At the PET-OMat-S (machine-learned potential) level, Co2 Ge4 Nb3 in C2/m shows a bulk elastic modulus of 163 GPa.

At the r²SCAN level, Cu4 O6 Pb1 Sr1 in C2/m (-4.5% strain applied along the [100] axis) shows a total energy per atom referenced to zero strain of 19.92 meV per atom and a uniaxial stress (tension positive) of -10.82 GPa.

According to r²SCAN, Bi1 O3 Sc1 in P-1 has an E_form of -2.47 eV per atom.

According to LDA, Hf1 Sn1 Te4 in P-3m1 has a DOS near E_F (about ±0.4 eV) of 0.396 states/eV per atom.

According to PBEsol, Be1 Li1 P1 in P63/mmc has an E_form of -0.55 eV per atom.

At the PBEsol level, AlB2-type NbB2 in P6/mmm (+2.4% biaxial strain in the (10-10) plane) shows a DOS near E_F (about ±0.2 eV) of 0.364 states/eV per atom, a mean Fermi velocity ⟨v_F⟩ of 7.807 10⁵ m/s, a total energy per atom referenced to zero strain of 20.12 meV per atom and an avg. in-plane stress (+ = tension) of 14.29 GPa.

At the r²SCAN level, a 2D slab of Ag1 F1 (biaxially strained in plane by -2%) shows an average distance from each atom to its closest neighbor of 2.360 Å, a vertical distance between the top and bottom atoms of 3.111 Å, a shortest Ag nearest-neighbour distance of 2.360 Å and a longest Ag–X distance (X = first-shell neighbor) of 2.360 Å.

At the PBEsol level, Al1 Ga4 In1 O12 Sc2 in C2 (+1% strain applied along the [100] axis) (remark: doubtful) shows a directionally averaged hole effective mass (harmonic mean) of 2.354 mₑ.

At the PET-OMat-S (machine-learned potential) level, Co1 Mg5 S6 in C2/m shows an E_form of -1.16 eV per atom.

According to PBEsol, Fe1 Ge1 Mn1 in Pmmn (+2.4% equibiaxial strain in (001), other strain components zero) has an average distance from each atom to its closest neighbor of 2.432 Å, a shortest Fe nearest-neighbour distance of 2.425 Å and a longest Fe–X distance (X = first-shell neighbor) of 2.703 Å.

According to HSE06, In1 Pt4 Sc5 in P4/mmm (remark: doubtful) has a DOS near E_F (about ±0.2 eV) of 0.351 states/eV per atom.

At the SevenNet-l3i5 (machine-learned potential) level, Au1 Pd1 Ti1 in I4mm (-2% strain applied along the [110] axis) shows an average volume per atom of 16.3 Å³/atom.